Simulation summary

We ran HSE06 on the (010) surface plane of orthorhombic Y<sub>2</sub>S<sub>3</sub> (yttrium sulfide) (Pnma) (5.7 Å thick layer) and found that its computed lowest direct bandgap is 2.848 eV. Measurements on bulk Y2S3 (monoclinic, P21/m) find a band gap of 2.58 eV.
When tetragonal In<sub>2</sub>Ga<sub>2</sub>AlAs<sub>5</sub> (100) (I-4m2) (6.2 Å thick layer) is calculated with HSE12s+SOC, the computed lowest direct bandgap is 1.190 eV.
We ran HSE06 on orthorhombic SrHOI (Pnma) and found that its computed lowest direct bandgap is 4.798 eV.
We ran r2SCAN on the (001) surface plane of orthorhombic CaO<sub>2</sub> (calcium peroxide) (Immm) (9.1 Å thick layer) and found that its computed lowest direct bandgap is 2.652 eV.
We ran PBEsol on tetragonal CdZn<sub>2</sub>O<sub>3</sub> (110) (I4/mmm) (4.5 Å thick layer) and found that its computed lowest direct bandgap is 1.345 eV.
When rhombohedral ordered PbS<sub>0.6</sub>Te<sub>0.4</sub> (010) (R-3m) (4.3 Å thick layer) is calculated with SOGGA, the computed lowest direct bandgap is 1.427 eV.
When a two-dimensional crystal of monoclinic SiTe (silicon monotelluride) (C2) (3-layer stack) is calculated with HSE06+D3, the computed lowest direct bandgap is 1.134 eV.
When Cd3Zn2S3Te2 (Cm) is calculated with HISS, the computed lowest direct bandgap is 1.847 eV.
When rhombohedral ordered ZnS<sub>0.5</sub>Te<sub>0.5</sub> (11-20) (R3m) (8.1 Å thick layer) is calculated with HSE06@PBE, the computed lowest direct bandgap is 2.700 eV.
We ran HSE06 on orthorhombic KNa<sub>2</sub>P (100) (Pmmn) (19.6 Å thick layer) and found that its computed lowest direct bandgap is 0.793 eV.
When a two-dimensional crystal of rhombohedral PtS<sub>2</sub> (platinum disulfide) (R-3m) (1-layer slab) is calculated with HSEsol, the computed lowest direct bandgap is 2.831 eV.
We ran HSE06+D3(BJ) on a two-dimensional crystal of monoclinic BiSb<sub>5</sub>Se<sub>6</sub>Te<sub>3</sub> (Cm) (2-layer stack) and found that its computed lowest direct bandgap is 0.988 eV.
When a two-dimensional crystal of monoclinic Sb<sub>6</sub>S<sub>3</sub>Se<sub>2</sub>Te<sub>4</sub> (Cm) (1-layer slab) is calculated with HSEsol, the computed lowest direct bandgap is 1.181 eV.
When a sheet of PtSe2Br2 (C2/m) (3 layers) is calculated with LDA, the computed lowest direct bandgap is 0.921 eV.
We ran HSE06 on matlockite-type BaFI (100) (P4/nmm) (4.6 Å thick layer) and found that its computed lowest direct bandgap is 5.104 eV.
We ran GW (G0W0@r2SCAN) on trigonal SrAlSiH (11-20) (P3m1) (8.4 Å thick layer) and found that its computed lowest direct bandgap is 1.831 eV.
When the (100) surface of InPS2Se2 (C2) (8.8 Å film) is calculated with HSE12s, the computed lowest direct bandgap is 2.578 eV.
When monoclinic Pb<sub>3</sub>S<sub>2</sub>Se (010) (C2/c) (19.0 Å thick layer) is calculated with HSE06, the computed lowest direct bandgap is 0.659 eV.
We ran HSE06 on orthorhombic Rb<sub>2</sub>CuTaSe<sub>4</sub> (010) (Fddd) (6.9 Å thick layer) and found that its computed lowest direct bandgap is 2.989 eV.
We ran sX-LDA on the (100) surface of Ba2HfS2Se2 (I4/mmm) (12.3 Å film) and found that its computed lowest direct bandgap is 1.302 eV.
When the (11-20) surface of MgCd3STe3 (P3m1) (6.7 Å film) is calculated with N12-SX, the computed lowest direct bandgap is 2.746 eV.
When trigonal Ca<sub>6</sub>Sn<sub>2</sub>O (P-3m1) is calculated with r2SCAN, the computed lowest direct bandgap is 0.188 eV.
We ran HISS+SOC on monoclinic W<sub>3</sub>Mo<sub>2</sub>S<sub>7</sub>Se<sub>3</sub> (Cm) and found that its computed lowest direct bandgap is 1.930 eV and its hole conductivity effective mass (directional harmonic mean) is 0.631 m_0.
When rhombohedral RbAgF<sub>2</sub> (11-20) (R-3m) (12.3 Å thick layer) is calculated with MVS, the computed lowest direct bandgap is 3.105 eV.